Computed values

| Crystal | Symmetry | Functional | Volume [Å^3/atom] |
|---|---|---|---|
| monoclinic niobium molybdenum tungsten telluride (NbMoW2Te8) | Pm, #6 | PBE+D3(BJ) | 24.5 |